Simulation summary

Formula & Space group & System & Method & Remark & Result \\
\hline
baddeleyite-type hafnium dioxide & - & pair made of indium on the hafnium site and a copper interstitial, charge +1, spin 1/2, about C1 symmetry, nucleus: O with 1 Cu at 1.91 Å and 3 Hf at 2.13 to 2.20 Å, 1.91 Å from the atom with the most spin & r2SCAN on HSE06 geometries & - & quadrupole coupling eQVzz/h of ¹⁷O -3.28 MHz; net spin on the atom (in its Voronoi cell) 0.100 electrons \\
monoclinic zirconium oxide & - & pair made of fluorine on the oxygen site and silicon on the zirconium site, charge 0, spin 1/2, on the O site with 4 Zr at a mean 2.21 Å, about C1 symmetry, nucleus: O with 3 Zr at 2.07 to 2.15 Å, 2.85 Å from the atom with the most spin & r2SCAN on HSE06 geometries & this charge is never the stable one & quadrupole coupling eQVzz/h of ¹⁷O -1.04 MHz; net spin on the atom (in its Voronoi cell) 0.033 electrons \\
cubic yttrium(III) oxide & - & aluminum on the yttrium site, charge +1, spin 1/2, on the Y site with 6 O at a mean 2.28 Å, about C1 symmetry, nucleus: O with 1 Al at 1.88 Å and 3 Y at 2.40 to 2.54 Å, 2.96 Å from the atom with the most spin & r2SCAN on HSE06 geometries & - & quadrupole coupling eQVzz/h of ¹⁷O -2.33 MHz; net spin on the atom (in its Voronoi cell) 0.044 electrons \\
alpha-aluminium oxide & R$\bar{3}$c, No. 167 & ruthenium on the aluminum site, charge +1, spin 1, about C1 symmetry, nucleus: O with 3 Al at 1.86 to 2.02 Å and 1 Ru at 1.95 Å, 1.95 Å from the atom with the most spin & DD-PBE0 on HSE06 geometries & the sign means little, as η is near 1 & quadrupole coupling eQVzz/h of ¹⁷O 3.86 MHz \\
β-gallia & - & pair made of aluminum on the gallium site and iron on the gallium site, charge 0, spin 5/2, on the Ga site with 6 O at a mean 2.00 Å and the Ga site with 6 O at a mean 2.00 Å, about C1 symmetry, nucleus: O with 1 Ga at 1.84 Å, 1 Al at 1.89 Å and 1 Fe at 1.96 Å, 1.96 Å from the atom with the most spin & r2SCAN on HSE06 geometries & - & quadrupole coupling eQVzz/h of ¹⁷O 3.67 MHz; net spin on the atom (in its Voronoi cell) 0.159 electrons \\
tetragonal hafnium orthosilicate & I4$_{1}$/amd, No. 141 & titanium on the hafnium site, charge -1, spin 1/2, about D2d symmetry, nucleus: O with 1 Si at 1.63 Å and 2 Hf at 2.11 to 2.25 Å, 4.35 Å from the atom with the most spin, mean of 8 alike & PBEsol on HSE06 geometries & the sign means little, as η is near 1 & quadrupole coupling eQVzz/h of ¹⁷O -2.56 MHz \\
HZO & Pc, No. 7 & yttrium on the zirconium site, polar orthorhombic phase, Hf and Zr in alternate (001) planes, charge +1, spin 1, about C1 symmetry, nucleus: O with 2 Hf at 2.11 to 2.15 Å, 1 O at 2.34 Å and 1 Y at 2.39 Å, 2.95 Å from the atom with the most spin & r2SCAN on HSE06 geometries & a lower, rearranged state exists & quadrupole coupling eQVzz/h of ¹⁷O -8.93 MHz; net spin on the atom (in its Voronoi cell) 0.547 electrons \\